Calculated properties

Li$_2$LaInO$_4$ (I-42m); HSE06; formation energy from the elements: -2.35 eV atom⁻¹
Hf$_2$ZrSSe$_5$ (Cm), +1% biaxial strain in the (001) plane; rVV10; theoretical direct band gap: 1.174 eV
Rb2MoO2S2 (C2/c); r2SCAN; min. optical phonon freq. at Γ (imag. as negative): 32.68 cm-1
In$_5$GaP$_4$As$_2$ (P3m1); PBEsol (remark: doubtful: the gap is so narrow that the bands may be crossed or inverted); theoretical direct band gap: 0.024 eV
Ca$_4$NSbTe (Cmcm); HSE06; theoretical band gap: 1.42 eV
CsGeSbI$_6$ (P312); LDA (remark: doubtful: it relaxed to a cell whose proportions differ from the given one's by over 8%; without LO-TO splitting); top zone-centre optical mode: 169 cm-1
ordered MgS$_{0.5}$Te$_{0.5}$ (I-42d), at 1 GPa; HSE06; theoretical direct band gap: 3.447 eV
Ag$_2$ZnSiS$_2$Se$_2$ (Fmm2); PBEsol; bulk modulus K: 67 GPa
WMoO4 (Imm2); PBEsol (remark: doubtful); c lattice constant: 8.328 Å
Li$_4$TiSnO$_6$ (C2/m); r2SCAN (remark: doubtful); CBM effective mass: 1.03 m_e
Mg$_2$TiGeO$_6$ (R3); AM05; atomic volume: 10.2 Å3/atom
ordered Mg$_{1.5}$Hg$_{0.5}$MnTe$_3$ (P3m1); HSE06 (remark: not the ground state); magnetic moment per atom: 0.83 μ_B/atom